DFT results

crystal & space group & case & theory & remark & result \\
\hline
Nb5O12 & C2, #5 & - & PBE & - & shortest distance from Nb to its first shell of neighbours 1.836 Å; longest distance from Nb to its first shell of neighbours 2.167 Å \\
ScPb2NbO6 & Pmm2 & +1.6% uniaxial strain along [010] & r2SCAN & doubtful & shortest distance from Nb to its first shell of neighbours 1.816 Å \\
Ti3NbO8 & C2/m, #12 & - & PBE & - & shortest distance from Nb to its first shell of neighbours 2.001 Å; longest distance from Nb to its first shell of neighbours 2.023 Å \\
TaNbN2 & Cm & - & LDA & - & shortest distance from Nb to its first shell of neighbours 2.035 Å; longest distance from Nb to its first shell of neighbours 2.151 Å \\
NbWRu2O8 & P2/m & - & PBE & - & shortest distance from Nb to its first shell of neighbours 2.002 Å; longest distance from Nb to its first shell of neighbours 2.013 Å \\
ordered K0.5Li0.5NbO3 & C2, #5 & - & r2SCAN & - & shortest distance from Nb to its first shell of neighbours 1.935 Å; longest distance from Nb to its first shell of neighbours 2.070 Å \\
SbNbCl8 & C2/m & - & PBE+D3(BJ) & - & shortest distance from Nb to its first shell of neighbours 2.293 Å; longest distance from Nb to its first shell of neighbours 2.547 Å \\